Compound; Space group; Method; Result
Cs2(N3)Cl; P4/mbm; r2SCAN+rVV10; conduction-band effective mass 0.73 mₑ
Ca2NpO4; #55; r2SCAN shifted to the HSE06 gap; "absorption threshold for vertical transitions at α = 1 μm⁻¹ 3.77 eV; calculated absorption edge offset above Eg 0.22 eV; absorption threshold for vertical transitions at α = 10 μm⁻¹ 4.61 eV; α_direct at λ = 589 nm 0.00 per μm; ideal solar cell efficiency for a 0.5 μm thick absorber with direct absorption only 0.4 %"
LiCuPa2S5; Cmc21; r²SCAN; "average partial charge on lithium by Bader partitioning 0.90 e; average partial charge on copper by Bader partitioning 0.47 e; average partial charge on protactinium by Bader partitioning 2.16 e; average partial charge on sulfur by Bader partitioning -1.14 e"
Ca2MgZn3In4; #115; r²SCAN; "plasma frequency 5.39 eV; root mean square (RMS) electron velocity on the Fermi surface 8.30 ×10⁵ m/s; ρλ 14.9 ×10⁻¹⁶ Ω m²; minimum unscreened plasma frequency 3.75 eV; ħω_p (max) 6.04 eV; product of resistivity and electron mean free path along the most favourable axis 12.2 ×10⁻¹⁶ Ω m²"
orthorhombic SiP2; #62; r2SCAN+rVV10; "in-plane electron mass 0.28 mₑ; electron effective mass mn* (density of states) 1.9 mₑ; effective density of states at the conduction band edge at room temperature 6.8e+19 cm⁻³; energy offset of the second conduction band from the first 0.00 eV; mh 1.1 mₑ; in-plane hole mass 0.95 mₑ"
MgRh14Cu; #123; r²SCAN; calculated energy gap 0.00 eV
NaLiY2F8; #63; r²SCAN; "energy above hull (E_hull) 15 meV per atom; atomisation energy per atom 5.51 eV atom⁻¹; density 3.94 g/cm³"
Ba2Pd4GeBi3; #115; r2SCAN+rVV10; "λ at the reflectance dip 480 nm; reflectivity at the bottom of the spectral dip 25 %"
BaSn; #63; r²SCAN; "imaginary part of the dielectric constant due to interband transitions at 3 eV 14; imaginary part of the dielectric constant due to interband transitions at 5 eV 5.2"
NH4Y(SO4)2·H2O; #14; HSE06; "calculated Eg^dir 7.60 eV; calculated energy gap including spin-orbit interaction 7.60 eV"
WSb2S; #12; r²SCAN; DOS at the Fermi level (SOC included) 0.16 per eV per atom
Ba2Pt4GaGe3; #115; r²SCAN; formation energy -0.82 eV atom⁻¹
TbNiAl; #189; r²SCAN; "imaginary part of the dielectric constant due to interband transitions at 0.5 eV 64; imaginary part of the dielectric constant due to interband transitions at 0.75 eV 54; imaginary part of the dielectric constant due to interband transitions at 1 eV 39; imaginary part of the dielectric constant due to interband transitions at 1.25 eV 25; imaginary part of the dielectric constant due to interband transitions at 1.5 eV 16; imaginary part of the dielectric constant due to interband transitions at 2 eV 20"
V6CoGe; #200; r²SCAN; "average volume of vanadium atoms by Bader partitioning 11.4 Å³; average volume of cobalt atoms by Bader partitioning 16.0 Å³; average volume of germanium atoms by Bader partitioning 18.0 Å³"
CrCmTeO6; #163; r2SCAN+U; "mh (∥ ab) 7.5 mₑ; m*h,∥c 8.2 mₑ"
Cu2MgGeSe4; #121; r²SCAN; non-SOC r2SCAN band gap 0.46 eV
Rb4Sb2S5; #8; r2SCAN+rVV10; "energy above hull (E_hull) 31 meV per atom; atomisation energy per atom 3.24 eV atom⁻¹; density 3.33 g/cm³; E_form (SOC) -1.025 eV atom⁻¹"
LaRhSb2; P4/nmm; r2SCAN+rVV10; "occupation n_5d per La atom 2.2; centre of gravity of the occupied La 5d states with respect to the Fermi energy -2.70 eV; occupation n_4f per La atom 0.2; centre of gravity of the occupied La 4f states with respect to the Fermi energy -1.84 eV; occupation n_4d per Rh atom 8.4; centre of gravity of the occupied Rh 4d states with respect to the Fermi energy -2.83 eV"
Hf7TiO16; #1; r²SCAN; "hole effective mass at 6° from the c* axis 1.2 mₑ; hole effective mass at 28° from the b axis 2.9 mₑ; hole mass 29° off the a-axis 6.3 mₑ"
FeGa2Se2S2; #5; r²SCAN; "ratio of bulk modulus to shear modulus 1.74; longitudinal sound velocity 4.27 km s⁻¹; transverse speed of sound 2.44 km s⁻¹; Debye-averaged speed of sound 2.71 km s⁻¹; Debye characteristic temperature 284 K; κph,min 0.63 W/m·K"
Rb3Y3SnS8; #166; r2SCAN+rVV10; calculated direct gap Eg,dir with spin-orbit coupling included 1.00 eV
ZnWF6; #148; r2SCAN+U; "electron effective mass mn* (density of states) 19 mₑ; effective density of states at the conduction band edge at room temperature 2.1e+21 cm⁻³; splitting between the lowest CB and the next like-spin CB 1.50 eV; opposite-spin CB edge relative to the overall CB minimum 1.03 eV; mh 8.7 mₑ; valence-band density-of-states effective mass 15 mₑ"
La6NiAg2; #14; r²SCAN; "plasma frequency 1.62 eV; root mean square (RMS) electron velocity on the Fermi surface 1.68 ×10⁵ m/s; ρλ 34.3 ×10⁻¹⁶ Ω m²; minimum unscreened plasma frequency 1.48 eV; ħω_p (max) 1.76 eV; product of resistivity and electron mean free path along the most favourable axis 30.3 ×10⁻¹⁶ Ω m²"
C15H16INO3; #4; r2SCAN+rVV10; "hole effective mass along the b axis 7.2 mₑ; effective hole mass 18° away from the [101] direction 17 mₑ; effective hole mass 7° away from the [10−1] direction 49 mₑ"